Simulation summary

Within DFT (r2SCAN), the neutral Se vacancy (site 1 of 5) in a sheet of InGa$_{5}$TeSe$_{5}$ (36-atom cell) (remark: doubtful) is found to have an IP of 5.53 eV.